DFT results

DFT-r2SCAN gives Sr₂Ir(OH)₈ (space group P2₁/c) a main component Vzz of the EFG tensor at Sr of -5.65 ×10²¹ V/m², a quadrupole asymmetry parameter for strontium of 0.52, a magnitude of CQ(Sr) of 41.7 MHz and a highest-frequency Sr NQR line of 6.79 MHz. r²SCAN+rVV10 predicts that KAc₂PaSe₆ (space group R3) has a main component Vzz of the EFG tensor at K of 1.08 ×10²¹ V/m², a quadrupole asymmetry parameter for potassium of 0.00, a magnitude of CQ(K) of 1.58 MHz, a highest-frequency K NQR line of 0.791 MHz, a main component Vzz of the EFG tensor at Pa of -4.12 ×10²¹ V/m² and a quadrupole asymmetry parameter for protactinium of 0.00. DFT-r2SCAN gives CrFeB₃ (space group Cmcm) a main component Vzz of the EFG tensor at Cr of 2.62 ×10²¹ V/m², a quadrupole asymmetry parameter for chromium of 0.41, a magnitude of CQ(Cr) of 9.51 MHz, a highest-frequency Cr NQR line of 4.89 MHz, a main component Vzz of the EFG tensor at Fe of -4.94 ×10²¹ V/m² and a quadrupole asymmetry parameter for iron of 0.01. DFT-r2SCAN gives PdPtAgB (space group R3m) a main component Vzz of the EFG tensor at B of 0.38 ×10²¹ V/m², a quadrupole asymmetry parameter for boron of 0.00, a magnitude of CQ(B) of 0.376 MHz and a highest-frequency B NQR line of 0.188 MHz.